Calculated properties

crystal & space group & case & functional & result \\
\hline
CrW$_2$CN$_2$ & Amm2 & +1% strain along [100], no Poisson relaxation & PET-OMat-S (machine-learned potential) & energy relative to the unstrained cell 2.431 meV/atom; uniaxial stress, positive in tension 7.903 GPa \\
Mg$_2$CdZn$_3$O$_6$ & R3 & ε_[0001] = -1.2%, uniaxial & GGA-PBEsol & energy relative to the unstrained cell 0.508 meV/atom; uniaxial stress, positive in tension -1.161 GPa \\
Te$_2$V$_2$O$_9$ & Fdd2 & -1.5% biaxial strain parallel to (001) & PET-OMat-S (machine-learned potential) & energy relative to the unstrained cell 1.117 meV/atom; mean in-plane stress, positive in tension -0.864 GPa \\
B1 LiCl & - & +4.5% biaxial strain parallel to (110), zero out-of-plane strain & PBE+D4 & energy relative to the unstrained cell 16.45 meV/atom; mean in-plane stress, positive in tension 3.173 GPa \\
Si$_2$CO$_6$ & C2 & +2% strain along [010], no Poisson relaxation & SevenNet-l3i5 (machine-learned potential) & energy relative to the unstrained cell 2.052 meV/atom; uniaxial stress, positive in tension 3.084 GPa \\
MgCdZn$_2$O$_4$ & P3m1 & +0.75% biaxial strain parallel to (11-20) & SevenNet-l3i5 (machine-learned potential) & energy relative to the unstrained cell 0.758 meV/atom; mean in-plane stress, positive in tension 1.230 GPa \\
HgZnSSe & P3m1 & -4.5% biaxial strain parallel to (0001) & GGA-PBE & energy relative to the unstrained cell 29.74 meV/atom; mean in-plane stress, positive in tension -4.310 GPa \\
MgZnF4 & Cmmm & +0.8% uniaxial strain along [010] & PET-MAD-S 1.6 (machine-learned potential) & energy relative to the unstrained cell 0.392 meV/atom; uniaxial stress, positive in tension 1.403 GPa \\
Ba$_2$ZrTiO$_6$ & Pmm2 & +3% biaxial strain parallel to (001) & GGA-PBE & energy relative to the unstrained cell 21.67 meV/atom; mean in-plane stress, positive in tension 7.904 GPa \\
SrPbHf$_2$O$_6$ & Pmm2 & +1.5% biaxial strain parallel to (001) & MACE-MPA-0 (machine-learned potential) & energy relative to the unstrained cell 5.898 meV/atom; mean in-plane stress, positive in tension 4.311 GPa \\
Zr3HfO8 & P-4m2 & +3% biaxial strain in the (110) plane, other dimensions held & SevenNet-0 (machine-learned potential) & energy relative to the unstrained cell 21.98 meV/atom; mean in-plane stress, positive in tension 9.360 GPa \\
ZrTi$_5$N$_6$ & C2/m & -1% biaxial strain parallel to (001) & GFN1-xTB (tight binding) & energy relative to the unstrained cell 2.301 meV/atom; mean in-plane stress, positive in tension -4.361 GPa \\